DFT results

compound	space group	case	theory	remark	result
Si-I	-	antimony–selenium defect pair (Sb_Si–Se_Si), charge 0, spin 1/2, about C3v symmetry, nucleus: Se with 3 Si at 2.42 Å, part of the defect, 2.42 Å from the atom with the most spin	r2SCAN on HSE06 geometries	probably depends on the cell's size	net spin on the atom (in its Voronoi cell) 0.022 electrons
monoclinic HfO2	P21/c	C on O's site next to S on O's site, charge +1, spin 1/2, on the O site with 3 Hf at a mean 2.08 Å and the O site with 3 Hf at a mean 2.08 Å, about C1 symmetry, nucleus: Hf with 6 O at 2.03 to 2.27 Å, 1 C at 2.25 Å and 1 S at 3.22 Å, 2.25 Å from the atom with the most spin	r2SCAN on HSE06 geometries	-	net spin on the atom (in its Voronoi cell) 0.011 electrons
cubic InP	F-43m	oxygen–hydrogen defect pair (O_P–H_i), charge +1, spin 1/2, about C3v symmetry, nucleus: In with 4 P at 2.55 to 2.56 Å, 6.19 Å from the atom with the most spin, mean of 3 alike	DD-PBE0 on HSE06 geometries	this charge is never the stable one	net spin on the atom (in its Voronoi cell) 0.015 electrons
diamond (C)	-	aluminum–sulfur defect pair (Al_C–S_C), charge 0, spin 1/2, about Cs symmetry, nucleus: C with 4 C at 1.52 to 1.57 Å, 2.48 Å from the atom with the most spin, mean of 2 alike	r2SCAN on HSE06 geometries	-	net spin on the atom (in its Voronoi cell) 0.012 electrons
tetragonal ZrSiO4	I41/amd	fluorine–lanthanum defect pair (F_O–La_Zr), charge +1, spin 1/2, about C1 symmetry, nucleus: Si with 4 O at 1.60 to 1.65 Å, 1.65 Å from the atom with the most spin	HSE	the defect's images may have set the spin's place	net spin on the atom (in its Voronoi cell) -0.008 electrons; net s spin on the atom (in its PAW sphere) -0.003 electrons; net p spin on the atom (in its PAW sphere) -0.007 electrons; net d spin on the atom (in its PAW sphere) 0.001 electrons
m-ZrO2	-	chlorine–yttrium defect pair (Cl_O–Y_Zr), charge +1, spin 1/2, on the O site with 3 Zr at a mean 2.09 Å, about C1 symmetry, nucleus: Cl with 2 O at 2.37 to 2.70 Å, 3 Zr at 2.47 to 3.03 Å and 1 Y at 2.74 Å, part of the defect, 2.37 Å from the atom with the most spin	HSE	this charge is never the stable one	net spin on the atom (in its Voronoi cell) 0.137 electrons; net s spin on the atom (in its PAW sphere) 0.009 electrons; net p spin on the atom (in its PAW sphere) 0.107 electrons; net d spin on the atom (in its PAW sphere) 0.005 electrons
ordered Hf0.5Zr0.5O2	Pc	fluorine–nitrogen defect pair (F_O–N_O), polar orthorhombic phase, Hf and Zr in alternate (001) planes, charge -1, spin 1/2, on the O site with 1 Hf and 2 Zr at a mean 2.11 Å and the O site with 2 Hf and 2 Zr at a mean 2.19 Å, about C1 symmetry, nucleus: Hf with 7 O at 2.05 to 2.26 Å, 3.24 Å from the atom with the most spin	HSE	-	net spin on the atom (in its Voronoi cell) 0.075 electrons; net p spin on the atom (in its PAW sphere) 0.001 electrons; net d spin on the atom (in its PAW sphere) 0.060 electrons
alpha-quartz SiO2	P3221	Ga on Si's site next to S on O's site, charge 0, spin 1/2, about C1 symmetry, nucleus: Si with 3 O at 1.59 to 1.60 Å and 1 S at 2.12 Å, 2.12 Å from the atom with the most spin	HSE	-	net spin on the atom (in its Voronoi cell) 0.006 electrons; net s spin on the atom (in its PAW sphere) -0.003 electrons; net p spin on the atom (in its PAW sphere) -0.005 electrons; net d spin on the atom (in its PAW sphere) 0.001 electrons
A-La2O3	-	aluminum–vacancy defect pair (Al_La–Va_O), charge +1, spin 1/2, on the O site with 6 La at a mean 2.73 Å, about Cs symmetry, nucleus: La with 6 O at 2.32 to 2.70 Å, 4.15 Å from the atom with the most spin, mean of 2 alike	PBEsol on HSE06 geometries	-	net spin on the atom (in its Voronoi cell) 0.106 electrons
zinc-blende SiGe	F-43m	interstitial vanadium (V, which isn't a vacancy), an ordered alloy, charge +1, spin 2, about Td symmetry, nucleus: Si with 4 Ge at 2.40 Å, 6.06 Å from the atom with the most spin, mean of 12 alike	r2SCAN on HSE06 geometries	the ground state is unsure; a mean over unlike nuclei or directions	net spin on the atom (in its Voronoi cell) 0.009 electrons
4H-SiC	P63mc	P on C's site next to interstitial O, 4H polytype, charge 0, spin 1/2, on the quasi-cubic site of C, about C1 symmetry, nucleus: C with 4 Si at 1.86 to 1.90 Å, 5.4 Å from the atom with the most spin	r2SCAN on HSE06 geometries	this charge is never the stable one; probably depends on the cell's size; sensitive to the k-mesh	net spin on the atom (in its Voronoi cell) 0.014 electrons
rutile GeO2	P42/mnm	Ru on Ge's site, charge 0, spin 1, about D2h symmetry, nucleus: Ru with 6 O at 1.95 Å, part of the defect and with the most spin	PBEsol on HSE06 geometries	-	net spin on the atom (in its Voronoi cell) 1.325 electrons
tetragonal SrTiO3	I4/mcm	Tc on Ti's site, charge -1, spin 1, about C2h symmetry, nucleus: Tc with 6 O at 1.98 to 2.02 Å, part of the defect and with the most spin	r2SCAN on HSE06 geometries	some of the distortion may be the host's own	net spin on the atom (in its Voronoi cell) 1.696 electrons
zinc-blende GaAs	F-43m	Ga on As's site next to Zn on Ga's site, charge 0, spin 1/2, about Cs symmetry, nucleus: Ga with 3 Ga at 2.40 to 2.50 Å, part of the defect and with the most spin	PBEsol on HSE06 geometries	probably depends on the cell's size	net spin on the atom (in its Voronoi cell) 0.167 electrons
rutile TiO2	P42/mnm	Ta on Ti's site, charge 0, spin 1/2, about C2v symmetry, nucleus: Ti with 6 O at 1.92 to 2.00 Å, 3.56 Å from the atom with the most spin, mean of 2 alike	DD-PBE0 on HSE06 geometries	the defect's images may have set the spin's place	net spin on the atom (in its Voronoi cell) 0.021 electrons
wurtzite GaN	P63mc	interstitial Mo, charge +1, spin 1/2, about C3v symmetry, nucleus: Ga with 4 N at 1.93 to 1.95 Å, 3.78 Å from the atom with the most spin, mean of 3 alike	HSE	-	net spin on the atom (in its Voronoi cell) 0.003 electrons; net s spin on the atom (in its PAW sphere) 0.001 electrons; net p spin on the atom (in its PAW sphere) 0.003 electrons
orthorhombic Si2N2O	Cmc21	substitutional vanadium on the silicon site, charge -2, spin 3/2, about C1 symmetry, nucleus: Si with 1 O at 1.64 Å and 3 N at 1.65 to 1.76 Å, 3.28 Å from the atom with the most spin	r2SCAN on HSE06 geometries	-	net spin on the atom (in its Voronoi cell) 0.015 electrons
3C-GaP	-	substitutional osmium on the gallium site, charge 0, spin 1/2, about C3v symmetry, nucleus: Ga with 4 P at 2.36 Å, 7.78 Å from the atom with the most spin, mean of 3 alike	PBEsol on HSE06 geometries	-	net spin on the atom (in its Voronoi cell) 0.006 electrons
Ge-I	-	carbon–sulfur defect pair (C_Ge–S_Ge), at the measured lattice, charge +1, spin 1/2, about C3v symmetry, nucleus: Ge with 4 Ge at 2.44 to 2.50 Å, 3.9 Å from the atom with the most spin, mean of 6 alike	DD-PBE0 on HSE06 geometries	-	net spin on the atom (in its Voronoi cell) 0.009 electrons
wurtzite AlN	P63mc	calcium–vacancy defect pair (Ca_Al–Va_N), charge +1, spin 1/2, about Cs symmetry, nucleus: Al with 4 N at 1.87 to 1.93 Å, 2.97 Å from the atom with the most spin, mean of 2 alike	DD-PBE0 on HSE06 geometries	-	net spin on the atom (in its Voronoi cell) 0.003 electrons
HfSiO4	I41/amd	Y on Hf's site, charge 0, spin 1/2, about C1 symmetry, nucleus: Si with 4 O at 1.61 to 1.66 Å, 2.91 Å from the atom with the most spin	r2SCAN on HSE06 geometries	the defect's images may have set the spin's place	net spin on the atom (in its Voronoi cell) -0.004 electrons
β-Si3N4	-	hafnium–oxygen defect pair (Hf_Si–O_N), charge 0, spin 1/2, on the N site with 3 Si at a mean 1.73 Å, about Cs symmetry, nucleus: Si with 1 O at 1.70 Å and 3 N at 1.70 to 1.71 Å, 3.29 Å from the atom with the most spin	HSE	this charge is never the stable one	net spin on the atom (in its Voronoi cell) 0.004 electrons; net s spin on the atom (in its PAW sphere) 0.001 electrons; net p spin on the atom (in its PAW sphere) 0.002 electrons
C-type Y2O3	-	silicon–vacancy defect pair (Si_Y–Va_Y), charge -1, spin 1/2, on the Y site with 6 O at a mean 2.28 Å and the Y site with 6 O at a mean 2.28 Å, about C1 symmetry, nucleus: Y with 6 O at 2.24 to 2.33 Å, 4.96 Å from the atom with the most spin	r2SCAN on HSE06 geometries	this charge is never the stable one	net spin on the atom (in its Voronoi cell) 0.002 electrons
h-BN	-	oxygen–silicon defect pair (O_N–Si_B), at the measured lattice, charge +1, spin 1/2, about Cs symmetry, nucleus: Si with 2 N at 1.68 Å and 1 O at 1.75 Å, part of the defect and with the most spin	PBEsol on HSE06 geometries	-	net spin on the atom (in its Voronoi cell) 0.549 electrons